Compound & Space group & Case & Functional & Result \\
\hline
TiAl3-type Pd$_{3}$V & - & shear strain of +1.5% between the [100] and [001] directions & r2SCAN & DOS near E$_{F}$ (about ±0.2 eV) 0.813 states/eV per atom; mean carrier speed at the Fermi energy 3.339 10⁵ m/s; electron spin polarization in an energy window around E$_{F}$ 42.33 %; largest local magnetic moment (spin contribution) 1.469 Bohr magnetons; energy difference ΔE with respect to the unstrained lattice 1.164 meV per atom; stress in shear 1.711 GPa \\
NiPtCo$_{2}$ & No. 139 & (100) biaxial strain, ε$_{∥}$ = -3%, ε$_{⊥}$ = 0 & HISS & DOS near E$_{F}$ (about ±0.2 eV) 0.430 states/eV per atom; electron spin polarization in an energy window around E$_{F}$ -57.93 %; largest local magnetic moment (spin contribution) 2.392 Bohr magnetons; energy difference ΔE with respect to the unstrained lattice 24.01 meV per atom; half-trace of the in-plane stress tensor (compression negative) -9.863 GPa \\
MgCa$_{4}$Sr & No. 123 & - & HSE06 & DOS near E$_{F}$ (about ±0.2 eV) 0.804 states/eV per atom; Hill shear modulus 9.80 GPa; Hill-averaged Young's modulus 24.74 GPa; single-crystal elastic constant C11 29.87 GPa; single-crystal elastic constant C12 8.58 GPa; single-crystal elastic constant C13 15.12 GPa \\
Sn$_{5}$GeSi$_{3}$C & No. 8 & pressure: 1.5 GPa & LDA & DOS near E$_{F}$ (about ±0.2 eV) 0.064 states/eV per atom \\
AlCu$_{2}$Ti & No. 123 & - & PBEsol & DOS near E$_{F}$ (about ±0.2 eV) 0.825 states/eV per atom; mean carrier speed at the Fermi energy 3.375 10⁵ m/s; direction-averaged ω$_{p}$ 4.706 eV; unscreened plasma energy in the basal plane 3.745 eV; intraband plasma energy for polarisation parallel to the c axis 6.195 eV; bulk resistivity × MFP, directional mean 8.473 10⁻¹⁶ Ω m² \\
Al$_{2}$GaCuLa & No. 44 & at the lattice parameters of LaPdGaAl$_{2}$ & PBEsol & DOS near E$_{F}$ (about ±0.2 eV) 0.296 states/eV per atom; direction-averaged ω$_{p}$ 4.276 eV; bulk resistivity × MFP, directional mean 19.78 10⁻¹⁶ Ω m² \\
AgPtMn & No. 107 & - & HSE06 & DOS near E$_{F}$ (about ±0.2 eV) 0.294 states/eV per atom; electron spin polarization in an energy window around E$_{F}$ -7.32 %; largest local magnetic moment (spin contribution) 4.380 Bohr magnetons \\
Al$_{4}$CuMg & No. 12 & - & r2SCAN & DOS near E$_{F}$ (about ±0.2 eV) 0.345 states/eV per atom \\
Mn$_{2}$Ge & No. 194 & shear strain of +4.5% between the [0001] and [11$\bar{2}$0] directions & r²SCAN+rVV10 & DOS near E$_{F}$ (about ±0.2 eV) 0.467 states/eV per atom; electron spin polarization in an energy window around E$_{F}$ -13.81 %; largest local magnetic moment (spin contribution) 3.418 Bohr magnetons; energy difference ΔE with respect to the unstrained lattice 5.020 meV per atom; stress in shear 2.624 GPa \\
NiRh$_{2}$ScB & No. 123 & - & LDA & DOS near E$_{F}$ (about ±0.2 eV) 0.057 states/eV per atom \\
TaO & No. 166 & - & HSE06 & DOS near E$_{F}$ (about ±0.2 eV) 0.363 states/eV per atom; mean carrier speed at the Fermi energy 9.125 10⁵ m/s \\
In$_{2}$Hf$_{2}$N & No. 166 & at the lattice parameters of Ti$_{2}$In$_{2}$N & r²SCAN+D3(BJ)-ATM & DOS near E$_{F}$ (about ±0.2 eV) 0.341 states/eV per atom \\